Calculated properties

When monoclinic Ga3AlPN3 in Pm (uniaxially strained by +0.8% along [100]) is calculated with r²SCAN, the strain energy is 0.774 meV per atom and the uniaxial stress σ (positive in tension) is 2.368 GPa.
We ran r2SCAN+SOC on cubic RbTaF3 in Pm-3m (biaxial ε_∥ = -1.5%, (001) plane) (remark: doubtful) and found that its strain energy is 3.134 meV per atom.
We ran r²SCAN on tetragonal Sc2InN3 in I4/mmm (biaxial ε_∥ = +1.5%, (001) plane) and found that its strain energy is 5.762 meV per atom and its mean in-plane normal stress in the tension-positive convention is 5.279 GPa.
When beta-GaN (biaxial ε_∥ = -2%, (110) plane) is calculated with PBEsol+D3(BJ), the strain energy is 12.64 meV per atom and the mean in-plane normal stress in the tension-positive convention is -8.374 GPa.
When tetragonal HfTa2WO10 in P4mm ([110]–[001] shear strain: +1.8%) is calculated with r2SCAN+SOC, the strain energy is 0.232 meV per atom and the stress in shear is 0.338 GPa.
When hexagonal ZrO in P-62m (uniaxially strained by +0.8% along [1-100]) is calculated with PET-MAD-S 1.6 (machine-learned potential), the strain energy is 0.771 meV per atom and the uniaxial stress σ (positive in tension) is 2.345 GPa.
We ran r²SCAN on CuSi2P3 in Imm2 (-2% biaxial strain in the (100) plane) and found that its strain energy is 10.18 meV per atom and its mean in-plane normal stress in the tension-positive convention is -4.485 GPa.
We ran PBEsol on monoclinic In2Ti2O7 in C2/m (biaxial ε_∥ = -2%, (001) plane) and found that its strain energy is 7.230 meV per atom and its mean in-plane normal stress in the tension-positive convention is -4.299 GPa.
When orthorhombic Mg3ZnO4 in Pmmm (biaxial ε_∥ = -1.2%, (001) plane) is calculated with PET-OMAD-S (machine-learned potential), the strain energy is 3.264 meV per atom and the mean in-plane normal stress in the tension-positive convention is -4.662 GPa.
We ran vdW-DF3-opt1 on tetragonal LiAgGa2Te4 in I-4 (uniaxially strained by +2.4% along [110]) and found that its strain energy is 1.898 meV per atom and its uniaxial stress σ (positive in tension) is 0.887 GPa.
When Cs2RbMg3H9 in R-3m (-2% uniaxial strain along [11-20]) is calculated with r²SCAN, the strain energy is 0.982 meV per atom and the uniaxial stress σ (positive in tension) is -0.987 GPa.
When orthorhombic Bi2GeO5 in Cmc21 (biaxial ε_∥ = +1%, (001) plane) is calculated with r2SCAN+rVV10, the strain energy is 1.758 meV per atom and the mean in-plane normal stress in the tension-positive convention is 1.927 GPa.